When W2Co2CS (Pmn21) (ε_[010] = +1%, uniaxial) is calculated with DFT (PBE), the lattice constant a is 3.878 Å, the lattice constant b is 5.292 Å, the lattice constant c is 6.723 Å, the density is 12.75 g/cm³, the mean distance to the nearest neighbour is 2.042 Å and the shortest distance from Co to its first shell of neighbours is 1.920 Å.
When ordered Cd0.1Zn0.9 (Amm2) (biaxial ε∥ = +0.75%, (001) plane) is calculated with r2SCAN meta-GGA, the lattice constant a is 4.478 Å, the lattice constant b is 2.798 Å, the lattice constant c is 24.04 Å, the density is 7.727 g/cm³, the mean distance to the nearest neighbour is 2.705 Å and the shortest distance from Zn to its first shell of neighbours is 2.685 Å.